crystal & symmetry & system & theory & remark & result \\
\hline
Nb$_{4}$Ti$_{4}$Si$_{5}$Ge$_{3}$ & Pm & neutral missing niobium atom (next to 4 Ge, 2 Nb, 4 Si and 2 Ti), supercell of 32 atoms & r2SCAN meta-GGA & - & N(E) within ~0.4 eV of E$_{F}$ 0.571 states/eV per atom \\
AuNiTe$_{4}$ & P2/m & - & DFT-LDA & - & N(E) within ~0.4 eV of E$_{F}$ 0.528 states/eV per atom \\
Rh$_{2}$Yb & Fd$\bar{3}$m & iridium on the rhodium site, on 1 of 16 sublattice sites & DFT (PBEsol) & doubtful & N(E) within ~0.4 eV of E$_{F}$ 4.482 states/eV per atom; M$_{tot}$ per cell 2.673 μB \\
Al$_{5}$N$_{2}$PAs$_{2}$ & Imm2 & - & r2SCAN meta-GGA & - & N(E) within ~0.4 eV of E$_{F}$ 0.026 states/eV per atom \\
Sc$_{5}$SeS$_{5}$ & P$\bar{1}$ & - & HSE06 hybrid DFT & - & N(E) within ~0.4 eV of E$_{F}$ 0.290 states/eV per atom \\
Pt$_{2}$TeSe$_{3}$ & Pmc2$_{1}$ & - & DFT (PBEsol) & - & N(E) within ~0.4 eV of E$_{F}$ 0.363 states/eV per atom; formation energy referenced to the Pnma phases of PtTe$_{2}$ and PtSe$_{2}$ -9.930 meV atom⁻¹ \\
HfZr3Rh4Cu4Zn4 & I222 & - & r2SCAN meta-GGA & - & N(E) within ~0.4 eV of E$_{F}$ 0.526 states/eV per atom; formation energy referenced to the I$\bar{4}$m2 phases of HfRhCuZn and ZrRhCuZn 0.120 meV atom⁻¹ \\
Pt$_{5}$IrMo$_{2}$ & Amm2 & - & r2SCAN meta-GGA & - & N(E) within ~0.4 eV of E$_{F}$ 0.845 states/eV per atom; formation energy referenced to the P63/mmc phases of MoIr$_{3}$ and MoPt$_{3}$ 33.82 meV atom⁻¹ \\
Pd$_{5}$Nb & C2/m & platinum on the palladium site (site 2 of 3), x_Pt = 3.33% & rev-vdW-DF2 & - & N(E) within ~0.4 eV of E$_{F}$ 0.802 states/eV per atom \\
Pt$_{4}$Ca$_{4}$Si$_{3}$Ge & R3 & - & DFT (PBEsol) & - & N(E) within ~0.4 eV of E$_{F}$ 0.294 states/eV per atom; Voigt–Reuss–Hill shear modulus 15.88 GPa; VRH-averaged elastic modulus E 44.91 GPa; frequency of the highest optical mode at Γ in the computed cell 423.3 cm-1; formation energy referenced to the P213 phases of CaPtSi and CaPtGe -2.347 meV atom⁻¹; ν$_{VRH}$ 0.414 \\
Pd$_{4}$YSb$_{2}$ & P4$_{2}$/mnm & neutral missing palladium atom, supercell of 28 atoms & r2SCAN meta-GGA & - & N(E) within ~0.4 eV of E$_{F}$ 0.498 states/eV per atom \\
Cu$_{2}$Ta$_{3}$ & I4/mmm & - & HSE03+SOC & - & N(E) within ~0.4 eV of E$_{F}$ 0.474 states/eV per atom \\
Y2ZrN3 & I4/mmm & La substituting for Y, 1 in 10 & DFT-LDA & - & N(E) within ~0.4 eV of E$_{F}$ 0.194 states/eV per atom \\
Ga$_{3}$PtNb$_{2}$ & P6$_{3}$/mmc & neutral missing niobium atom, supercell of 36 atoms & HSE06 hybrid DFT & - & N(E) within ~0.4 eV of E$_{F}$ 0.324 states/eV per atom \\
YSi$_{2}$ & P6/mmm & antimony on the silicon site, on 1 of 24 sublattice sites & DFT (PBEsol) & - & N(E) within ~0.4 eV of E$_{F}$ 0.513 states/eV per atom \\
Ti3O4 & I4/mmm & N substituting for O (4-fold site), 1 in 20 & N12 & - & N(E) within ~0.4 eV of E$_{F}$ 0.375 states/eV per atom \\
In$_{4}$Co$_{2}$Sc$_{3}$ & P$\bar{6}$ & neutral scandium-on-indium antisite (10-fold site), supercell of 27 atoms & r²SCAN+rVV10 & - & N(E) within ~0.4 eV of E$_{F}$ 0.511 states/eV per atom; spin polarisation near the Fermi level -9.31 %; M$_{tot}$ per cell 1.694 μB; highest spin magnetic moment among all atomic sites 1.072 μB \\
V6PdSb & Pm-3 & Ag substituting for Pd, 1 in 4 & DFT (PBEsol) & - & N(E) within ~0.4 eV of E$_{F}$ 1.357 states/eV per atom; M$_{tot}$ per cell 0.000 μB; highest spin magnetic moment among all atomic sites 0.000 μB \\
Ni$_{8}$Mn$_{3}$Sc & P3m1 & zinc on the nickel site (site 1 of 4), on 1 of 24 sublattice sites & DFT (PBEsol) & - & N(E) within ~0.4 eV of E$_{F}$ 0.909 states/eV per atom; spin polarisation near the Fermi level -31.46 %; M$_{tot}$ per cell 41.74 μB; highest spin magnetic moment among all atomic sites 3.646 μB \\
CoNi3Cu2Al6 & Amm2 & Si substituting for Al (next to 6 Al, 2 Cu and 6 Ni), 1 in 12 & DFT-LDA & - & N(E) within ~0.4 eV of E$_{F}$ 0.375 states/eV per atom \\
Ge8SiC & Imm2 & Sb substituting for Si, 1 in 5 & HISS & - & N(E) within ~0.4 eV of E$_{F}$ 0.098 states/eV per atom \\
Mg$_{2}$GaInZn$_{4}$ & P$\bar{1}$ & - & HSE06 hybrid DFT & - & N(E) within ~0.4 eV of E$_{F}$ 0.293 states/eV per atom; formation energy referenced to the C2/m phases of Zn$_{2}$GaMg and Zn$_{2}$InMg 5.957 meV atom⁻¹ \\
CdI2-type TiTe$_{2}$ & - & tin on the tellurium site, on 1 of 18 sublattice sites & vdW-DF3-opt2 & - & N(E) within ~0.4 eV of E$_{F}$ 0.601 states/eV per atom \\
Mo$_{4}$Zr$_{4}$CN$_{7}$ & Pm & neutral missing nitrogen atom (site 1 of 7), supercell of 32 atoms & r2SCAN meta-GGA & - & N(E) within ~0.4 eV of E$_{F}$ 0.393 states/eV per atom \\
Pd$_{9}$Zr$_{2}$Ge & P4/mmm & neutral zirconium-on-palladium antisite (site 4 of 4), supercell of 24 atoms & DFT (PBEsol) & - & N(E) within ~0.4 eV of E$_{F}$ 0.362 states/eV per atom \\
NbZr$_{2}$Hf$_{2}$S$_{10}$ & P3m1 & - & DFT-LDA & - & N(E) within ~0.4 eV of E$_{F}$ 0.232 states/eV per atom \\
ScTi3 & P63/mmc & - & r2SCAN meta-GGA & - & N(E) within ~0.4 eV of E$_{F}$ 1.128 states/eV per atom \\
ScRhCoIn & F-43m & - & HSE12 & - & N(E) within ~0.4 eV of E$_{F}$ 0.161 states/eV per atom \\
ZrPtSe3Te & Cm & - & r²SCAN+D3(BJ) & - & N(E) within ~0.4 eV of E$_{F}$ 0.198 states/eV per atom \\
Hf$_{3}$C$_{2}$Sb & P6$_{3}$/mmc & neutral missing hafnium atom (3-fold site), supercell of 48 atoms & r2SCAN meta-GGA & - & N(E) within ~0.4 eV of E$_{F}$ 0.319 states/eV per atom \\
Cu$_{2}$Ba$_{3}$O$_{6}$ & I4/mmm & - & DFT (PBEsol) & - & N(E) within ~0.4 eV of E$_{F}$ 0.734 states/eV per atom; Voigt–Reuss–Hill shear modulus 48.44 GPa; VRH-averaged elastic modulus E 125.9 GPa; elastic modulus C$_{11}$ 167.6 GPa; elastic modulus C$_{12}$ 95.71 GPa; elastic modulus C$_{13}$ 62.01 GPa \\
Ga$_{2}$Pt$_{2}$CaBa & P$\bar{3}$m1 & neutral missing calcium atom, supercell of 24 atoms & r2SCAN meta-GGA & - & N(E) within ~0.4 eV of E$_{F}$ 0.544 states/eV per atom \\